Computed values

1. 4H-SiC (P63mc), Ge on C's site, 4H polytype, hexagonal (h) C site, charge +2, 2 unpaired electrons, no free-carrier scattering, 1e20 defects/cm³, averaged over directions: PBEsol (partly with r2SCAN force constants) + T-matrix and Boltzmann transport (remark: the same calculation in r2SCAN missed its lab check on dopants that give free carriers; the defect's scattering is probably a little low; leaves out scattering by the defect's spin or reorientation; rough, as its electronic state depends on the k-points; the force constants are rough; sensitive to a small gap between the defect's levels) phonon thermal conductivity degradation (T = 300 K) 79 %, defect contribution to the thermal resistivity at room temperature 8.8 m K/kW
2. β-Ga2O3, Zr_Ga, octahedrally coordinated Ga site, q = +1, defect density 1e20 cm⁻³, without phonon-carrier scattering, orientation-averaged: r2SCAN + T-matrix and Boltzmann transport (remark: this method missed its lab check on dopants that give free carriers; the defect's scattering is probably a little low; probably a little high, from the phonon mesh) phonon thermal conductivity degradation (T = 300 K) 14 %, defect contribution to the thermal resistivity at room temperature 8.7 m K/kW